formula  space group  system  functional  remark  result
stannite Cu2ZnSnS4  -  Cd dopant on a Cu site, 1 out of 10  HSE06 hybrid DFT  doubtful: it includes the strain energy of another functional's geometry  substitution energy 0.89 eV
ordered In0.5Ga0.5Te  -  Zn dopant on an In site in a sheet, 1 out of 9  vdW-DF-cx  doubtful  total spin moment per cell 0.500 μB; highest spin magnetic moment among all atomic sites 0.070 μB
CsTl2NbTe4  I-42m, tetragonal  (001)-oriented surface, d_slab = 13.5 Å  r²SCAN+D3(BJ)  -  calculated lowest direct bandgap 1.833 eV
AgInSn3  C2/m, monoclinic  -  r2SCAN meta-GGA  -  volume 26.3 Å3/atom
Nb4InC2Se  P-6m2  -  r2SCAN meta-GGA  -  a-axis lattice constant 3.276 Å; cell length c 13.17 Å
Cu2HgSnS2Te2  C2  neutral Cu interstitial, 32-atom cell  r2SCAN meta-GGA  doubtful: the average over energy may be far from the value at the Fermi level itself, and can even change the other way  density of states within about 0.4 eV of the Fermi energy 0.148 states/eV per atom
MgNi2Pd2Ag4  Immm  -  LDA (VWN)  -  density of states within about 0.4 eV of the Fermi energy 0.952 states/eV per atom
AgCoF4  Cmmm, orthorhombic  Sn dopant on a Co site, 1 out of 4  DFT (PBEsol)  not the ground state  total spin moment per cell 11 μB; highest spin magnetic moment among all atomic sites 2.884 μB